With transition-state theory on rev-vdW-DF2//r²SCAN+rVV10, we obtain for MoCl5 adsorbed on a full inhibitor layer of isopropanol (bound by iPrOH + OH* → C3H7O* + H2O; 3.6 per nm²), less one molecule per cell, on amorphous Al₂O₃ film surface with an areal OH density of 7.2/nm² (simulation cell cross-section 1.11 nm²) (remark: not checked against measurements; one patch of a glass that a learned potential made; the slab has a lower form; with estimated vibrations) a log10 k_des (k_des in s⁻¹) for desorption of the intact molecule at 250 °C of 12.7.
Calculations on the Si-terminated IrSi(011) surface with one Si atom at 4.5 Å depth replaced by Zn (cell edges b₀ < a₀ < c₀) with RPBE on rescaled rev-vdW-DF2 geometries (remark: the same calculation in rev-vdW-DF2 missed its lab check on pure metals) yield a ΔE_sub (Zn from Zn(s), Si to Si(s)) of 1.73 eV.
With r²SCAN+rVV10, we obtain for Cl on Se's site in As2Se3 (C2/m) (on the 4i site with 3 As neighbours at a mean 2.62 Å) a chlorine Bader net charge at a total defect charge of +1 of -0.56 e and a chlorine Bader net charge at a total defect charge of -1 of -0.54 e.
Calculations on the post-reaction complex of the ligand exchange NbF₅ + AlCl₃ → NbClF₄ + AlCl₂F in the gas phase (S = 0) with r²SCAN-D4//ωB97X-D3(BJ) (remark: not checked against measurements) yield an enthalpy relative to the separated reactants at 298 K of -139.8 kJ mol⁻¹.
With PBEsol + non-self-consistent spin-orbit coupling on rescaled r²SCAN geometries, we obtain for intermetallic RuAl (Pm3̄m) (remark: not checked against measurements) an area-normalized bulk ballistic conductance G_bal/A along [011] at 300 K of 1.34 ×10¹⁵ S/m².
With DFT-PBEsol, we obtain for a Fe interstitial defect in zinc indium gallium oxide ZnInGaO₄ (R3m) (ordered structure, charge state +3, 5 unpaired electrons) a 6th shortest Fe–O interatomic distance of 2.37 Å, a k_stretch(Fe–O) for the 6th nearest O of -1.3 eV/Å², a separation between the iron atom and each of its 2 nearest zinc atoms of 2.45 Å, a Fe–Zn bond-stretching stiffness for each of the 2 Zn atoms closest to Fe of 6.0 eV/Å², an interatomic distance r(Fe–Zn) to the 3rd closest Zn atom of 2.47 Å and a k_stretch(Fe–Zn) for the 3rd nearest Zn of 5.6 eV/Å².
Calculations on an Os interstitial defect in Si (spin magnetic moments of 1 and 2 μB in charge states +1 and 0, respectively) with DD-r²SCAN (remark: from an extrapolated curve; such barriers missed their lab check, and real ones can be far lower) yield a classical hole trapping barrier from configuration-coordinate potential energy curves, defect charge 0 before capture of 0.92 eV.
With rev-vdW-DF2, we obtain for a fully strained (unrelaxed in-plane) epitaxial Nb layer on Au(100) (remark: the same calculation in r2SCAN+rVV10 missed its lab check on wetting) an energy per atom to add ML 1, referenced to strain-free bulk metal (negative if wetting) of 0.87 eV, an areal energy cost of depositing the first monolayer from the bulk metal (negative if favorable) of 1.64 J/m2 and an E_buried − E_overlayer per film atom, for the first monolayer under the top substrate layer of -1.29 eV.